Computed values

hexagonal MoW2Se6 (P-6m2), at 1 GPa by optB88-vdW (remark: doubtful) → CBM effective mass 0.61 m_0
tetragonal Al2NiCr (P4/mmm) by MS0 → ΔH_f -0.36 eV per atom
weberite-type Ag2Te2O7, +1.5% biaxial strain in the (001) plane by r²SCAN (remark: doubtful: the average over energy may be far from the value at the Fermi level itself, and can even change the other way) → DOS within ~0.4 eV of E_F 0.295 states/eV per atom
monoclinic RhNiCoSe4 (Cm) by PET-OMat-S (machine-learned potential) → ΔH_f -0.30 eV per atom
trigonal Bi2SbTe3 (P-3m1), -4.5% uniaxial strain along [0001] by r2SCAN+D3(BJ) → mean transverse normal strain 1.186 %
tetragonal elemental silver (I4/mmm) by GGA-PBEsol → DOS within ~0.2 eV of E_F 0.276 states/eV per atom, Fermi velocity averaged over the Fermi surface 13.89 10⁵ m/s
trigonal Cu3CoC6N6 (P-31m), on the lattice of CoAg3C6N6 by revTPSS → orientationally averaged effective hole mass (harmonic average) 1.992 m_0
monoclinic C16F8I2 (P21/c), at 6 GPa by r2SCAN+D3(BJ)-ATM → CBM effective mass 2.01 m_0
hexagonal AlMnNb (P63/mmc) by HISS → total magnetic moment per atom 0.89 Bohr magnetons per atom
monoclinic ZnCu2SiSSe3 (Cc) by r²SCAN → volume 20.3 Å³/atom
tetragonal InCuCo (I4mm), at 4 GPa by r²SCAN → volume 13.5 Å³/atom
rhombohedral AlGaIn5N7 (R3m), -1% uniaxial strain along [0001] by GGA-PBEsol (remark: doubtful) → orientationally averaged effective hole mass (harmonic average) 0.658 m_0
tetragonal ZrMgN2 (I41/amd) by WC → orientationally averaged effective hole mass (harmonic average) 0.432 m_0
monoclinic BiAc2Li4Rb2Sb3 (Cm) by r2SCAN+D3(BJ)-ATM (remark: doubtful: it includes the strain energy of another functional's geometry) → ΔH_f -0.95 eV per atom
tetragonal Cd5OS4 (I-4m2) by GGA-PBEsol → CBM effective mass 0.09 m_0
tetragonal OsNaCsO4 (I-4), +2% uniaxial strain along [001] by SCAN+rVV10 → calculated min. direct gap 1.376 eV